DFT results

## Al (space group Fm-3m), unsupported 1.15-nm-thick nanosheet with (111) faces, made, 5 atomic layers thick, [10-1] transport direction, T = 300 K
PBEsol on rescaled r2SCAN geometries results
remark: not checked against measurements
ballistic conductance per width: 20.5 G₀/nm
ballistic conductance per cross-sectional area: 1.37 ×10¹⁵ S/m²
ratio to the bulk's ballistic conductance per area: 0.943
ratio to the bulk's conductivity (at the same constant relaxation time): 0.792

## fluorite-type Ga2Au, single-crystalline, (110) top surface, in-plane current with I ⟂ [1-10], specularity parameter p = 0 at all surfaces
r2SCAN + a Boltzmann size-effect model results
remark: not checked against measurements; its bulk resistivity comes from a calculation that missed its lab check
thin-film resistivity at 295 K (5 nm thick): 18.6 μΩ cm
thin-film resistivity at 295 K (10 nm thick): 14.7 μΩ cm
thin-film resistivity at 295 K (20 nm thick): 12.5 μΩ cm

## dissociation of adsorbed SiClCH3 into adsorbed CH3 and SiCl on the Si-terminated TaSi2(10-12) surface
r2SCAN+rVV10//rev-vdW-DF2 results
remark: not checked against measurements
reaction energy (each species adsorbed separately): -0.43 eV

## the aqueous equilibrium HCN ⇌ CN⁻ + H⁺, ligand, in any protonation state: cyanide
PBE0-D3(BJ)/SMD//B3LYP-D4 with 12 explicit outer waters results
remark: the method's mean absolute error on like measurements is 1.6 log units
pKa at 25 °C: 5.4